Simulation summary

formula; space group; case; functional; remark; result
orthorhombic AgK2S4Ta; Fddd; -; r2SCAN; doubtful; CBM effective mass 1.57 m₀
hexagonal GeSi; P-6m2; external pressure of 2 GPa; PBE; -; volume change -2.492 %
D022 niobium trialuminide; I4/mmm; +2.25% (001) biaxial strain; LDA; -; lowest zone-centre optic mode frequency (negative when imaginary) 168.9 1/cm
rhombohedral CdMgO6Sn2; R3; +1.8% [11-20]/[0001] shear strain; PBE; -; "average nearest-neighbour interatomic distance 2.092 Å; shortest Sn–neighbor distance in the first coordination shell 2.066 Å; d_max from Sn to its first coordination shell 2.158 Å"
tetragonal NiPdZn2; P4/mmm; +0.8% uniaxial deformation along [110]; PBE; -; volume 13.3 Å3/atom
YScInN3; I4mm; -; PBE; -; lowest zone-centre optic mode frequency (negative when imaginary) 86.17 1/cm
Fe2AuNi; P2/m; -; PBE; -; "electronic density of states near the Fermi level (within about 0.2 eV) 0.858 states/eV per atom; average v_F 3.390 10⁵ m/s; degree of spin polarisation around E_F -61.56 %; largest on-site spin moment 2.799 μB"
hexagonal molybdenum mononitride (MoN); P63/mmc; +4.5% [11-20]/[1-100] shear strain; r2SCAN; -; electronic density of states near the Fermi level (within about 0.2 eV) 0.369 states/eV per atom